PBE+D3(BJ) predicts that WSSe (P-6m2) (remark: doubtful) has an electron effective mass of 0.44 m_e.
LDA gives Cd4HgTe5 (Imm2) an electron effective mass of 0.04 m_e.
GGA-PBEsol gives Sc5In2N7 (C2/m) an electron effective mass of 0.38 m_e.
PW91 gives AlSb (F-43m) (under biaxial strain of +2% in the (001) plane) (remark: doubtful: the result may have an error that comes from the set-up or the analysis) an electron effective mass of 0.32 m_e. Measurements on unstrained AlSb (F-43m) find an electron mass of 0.39 m_e (300 K).
GGA-PBEsol gives SnO2 (Pccn) an electron effective mass of 0.17 m_e. Measurements on SnO2 (P42/mnm) find an electron mass of 0.3 m_e (density-of-states).
WC predicts that NaCO2 (P21/c) (+1% uniaxial strain along [010], other dimensions held) has an electron effective mass of 2.90 m_e.
GLLB-SC gives Sr2HfTiO6 (P4/mmm) (+4.5% biaxial strain in the (110) plane) an electron effective mass of 1.07 m_e.
GGA-PBE predicts that PbCd2S3 (Imm2) (remark: doubtful) has an electron effective mass of 0.46 m_e.
PBEsol+D3 gives 1T-SnSe2 (P-3m1) (remark: doubtful: the gap is so narrow that the bands may be inverted) an electron effective mass of 0.23 m_e. As measured, it has an electron mass of 0.4 m_e (single crystal, effective mass, n-type, uncertainty 0.2).
optB88-vdW gives ordered Ge0.5Si0.5O2 (C2) (uniaxial strain ∥ [100]: +1.2%) an electron effective mass of 1.47 m_e.
GLLB-SC predicts that a freestanding sheet of GeS (strained -2.4% along both in-plane axes) has an electron effective mass of 0.35 m_e.
GGA-PBEsol predicts that Ca2ScPO6 (I4/m) (remark: doubtful) has an electron effective mass of 0.94 m_e.
LDA gives In5ScN6 (P31m) an electron effective mass of 0.12 m_e.
r²SCAN+rVV10 gives Pb2TiSnO6 (P4/mmm) an electron effective mass of 0.30 m_e.
optB88-vdW predicts that CdSn3O4 (P4mm) has an electron effective mass of 1.18 m_e.
optB88-vdW predicts that ordered SnS0.5Se1.5 (P2/m) (under biaxial strain of +1.2% in the (001) plane) has an electron effective mass of 0.29 m_e.